{"compound": "CoRh3Si8", "space_group": "Pm-3m, no. 221", "method": "DFT (PBEsol)", "remark": "doubtful", "mixing energy relative to CoSi2 and RhSi2 in the Fm-3m structure [meV/atom]": -1.506}
{"compound": "CoRhSi4", "space_group": "P4/mmm, no. 123", "method": "hybrid DFT (HSE06)", "remark": "doubtful: it includes the strain energy of another functional's geometry", "mixing energy relative to CoSi2 and RhSi2 in the Fm-3m structure [meV/atom]": -15.88}